Computed values

NbAg2 (P6/mmm), shear strain of +1.12% between the [0001] and [1-100] directions; optPBE-vdW; density of states within about 0.2 eV of the Fermi level 0.352 states/eV per atom; mean Fermi velocity 4.456 10⁵ m/s; energy relative to the unstrained cell 0.231 meV/atom; shear stress 0.373 GPa
PdNiSi (P4/nmm), in the unit cell of PdNiGe; DFT-r2SCAN; mean distance to the nearest neighbour 2.374 Å; mean distance from the Si site to its 9 nearest neighbours 2.499 Å
Hf4Ag3AuCu16 (P-43m), under 1.5 GPa; DFT-PBEsol; volume 13.3 Å³ per atom
Cd3Be2Se5 (Imm2); PET-OMAD-S (machine-learned potential) (remark: without LO-TO splitting); highest zone-center phonon 488 cm⁻¹
Sc3In2Ga2N7 (R3m); DFT-PBEsol; hole mass (harmonic mean over directions) 0.675 m_e
C26H26Br2N2Te3 (P-1); r2SCAN+D3(BJ) (remark: doubtful: the result may have an error that comes from the set-up or the analysis); electron effective mass 1.70 electron masses
FrRbK2Cl4 (P2/m); PET-MAD-S 1.6 (machine-learned potential); bulk modulus 16 GPa
ilmenite-type cadmium metastannate; evGW@r2SCAN; calculated band gap 3.04 eV; vs experimental value: band gap 3.07 eV (ilmenite)
ordered Sn0.4375Ge0.4375Si0.125 (P3m1), -1% (10-10) biaxial strain; DFT (LDA); calculated band gap 0.00 eV
BiSeO (I4/mmm); mBEEF; hole mass (harmonic mean over directions) 0.657 m_e
CrBiO3 (Pm-3m); DFT-r2SCAN; magnetic moment 0.00 μB per atom; vs experimental value: CrBiO3 (C2/c): saturation moment per atom 0.01 μB (in a saturating field, approximate weak net moment of antiferromagnet, below 120 K)
Mg2InVO6 (R3); SevenNet-l3i5 (machine-learned potential); shear modulus (Hill average) 58.64 GPa; Young's modulus (Hill average) 154.0 GPa; elastic constant C11 244.9 GPa; elastic constant C12 122.8 GPa; elastic constant C13 78.30 GPa; elastic constant C33 202.9 GPa